DFT results

crystal, space group, theory, remark, result
Ca₅Ga₉, Cmcm, r²SCAN, -, mean Bader charge (Ca) 1.33 e; mean Bader charge (Ga) -0.74 e
ZrTa₂Mn₃, P4/mmm, r²SCAN, -, magnetisation 0.051 T; spin polarisation at Fermi level -57 %
RbLaMgBr6, P-31c, r2SCAN+rVV10, -, nearest neighbours (Mg–Br) 2.69 Å; nearest neighbours (La–Br) 2.94 Å; nearest neighbours (Rb–Br) 3.37 Å
Fe₂Pt₉Zn, P4/mmm, r²SCAN, "metallic, and in good metals electrons carry most of the heat", bulk over shear modulus 2.65; longitudinal sound speed 4.50 km/s; transverse sound speed 2.25 km/s; mean sound speed 2.53 km/s; Debye temperature 307 K; minimum lattice thermal conductivity 0.84 W/(m K)
RhPd₄Cu₅, P4/mmm, r²SCAN, -, interband ε2 (3 eV) 11; interband ε2 (5 eV) 5.1
LiTaOsSn, F4̄3m, r²SCAN, -, nearest neighbours (Li–Sn) 2.74 Å; nearest neighbours (Li–Ta) 2.74 Å; nearest neighbours (Ta–Os) 2.74 Å
MoMnCo₂₁B₆, F4̄3m, r²SCAN, -, volume 9.7 Å³ per atom
TlCoUSe₃, Cmcm, r2SCAN+rVV10, -, "electrons per atom (filled shells, U 5f) 2.9; band centre from the valence band top (filled shells, U 5f) -0.60 eV; electrons per atom (filled shells, Se 4p) 4.5; band centre from the valence band top (filled shells, Se 4p) -3.08 eV"
Y₂NBr₂Cl, C2/m, HSE06, -, calculated least direct gap 3.52 eV; calculated band gap with spin-orbit coupling 2.93 eV
Bi₂FeAlO₆, R3, r2SCAN+U, -, volume 11.9 Å³ per atom
KCeCuCl₆, C2/c, r2SCAN+rVV10, -, quadrupole coupling size (Cu) 60.2 MHz; highest NQR line (Cu) 30.1 MHz
CeSc₂WO₈, Cmmm, r²SCAN, -, volume 12.6 Å³ per atom